ZrNiAuSi2 [I-4m2]
functional: RPA@r²SCAN
formation energy per atom: -0.5 eV/atom

trigonal Ca2MgBeSb2H2 [P3m1], periodic 1/1 multilayer
functional: PBEsol
effective mass of electrons: 0.36 m_0

hexagonal PdPtSi [P63mc]
functional: r2SCAN
density: 12.07 g/cm3
average nearest-neighbor distance: 2.447 Å
lattice parameter along the a axis: 3.983 Å
c lattice constant: 6.602 Å
mean interatomic distance between silicon and its 7 nearest neighbouring atoms: 2.455 Å

tetragonal Rb2SrCaP2 [P-4m2]
functional: PBEsol
effective mass of electrons: 0.26 m_0